Ga2CuPt4Y (P4/mmm)
functional: r2SCAN meta-GGA
E_form: -0.68 eV/atom

Ba2SeH2 (P-3m1), at 2 GPa
functional: r2SCAN+D4
εs: 9.3

MnCoB (Fmmm)
functional: r2SCAN+rVV10
theoretical energy band gap: 0.00 eV

In2Al2AsBi3 (P-4m2)
functional: DFT-LDA
remark: without LO-TO splitting
ω_max(Γ): 300 1/cm

Pd3NiNb4Ta4 (I4mm), at 6 GPa
functional: r2SCAN+SOC
density of states within about 0.4 eV of the Fermi energy: 0.732 states/eV per atom

Ni4Mn (I4/m)
functional: WC
theoretical energy band gap: 0.00 eV

PbVO2H (P4/mmm), on the lattice of BaVO2H
functional: DFT (PBEsol)
magnetic moment per atom: 0.34 μB/atom

Sn3NbS8 (P-3m1), at 1 GPa
functional: TPSS
density of states within about 0.4 eV of the Fermi energy: 0.294 states/eV per atom

W6B3C (Amm2)
functional: r2SCAN meta-GGA
density of states within about 0.2 eV of the Fermi energy: 0.474 states/eV per atom

GeSiC (Imm2)
functional: r2SCAN+D3(BJ)
density of states within about 0.2 eV of the Fermi energy: 0.045 states/eV per atom

Ga2ZnPtBa (I-4m2)
functional: DFT (PBEsol)
density of states within about 0.2 eV of the Fermi energy: 0.625 states/eV per atom
polarization-averaged intraband plasma energy: 4.605 eV
Drude ħω_p (ab-plane component): 4.771 eV
intraband plasma frequency ωp (E ∥ c): 4.254 eV
direction-averaged resistivity scaling figure of merit (ρ0λ): 15.37 10⁻¹⁶ Ω m²
ρ0λ within the basal plane: 13.34 10⁻¹⁶ Ω m²

In2Ga2S5Se (C2), -3% uniaxial strain along [100]
functional: HSE06 hybrid DFT
theoretical smallest direct gap: 1.190 eV
strain energy: 5.318 meV atom⁻¹
σ_uniaxial (tensile > 0): -2.837 GPa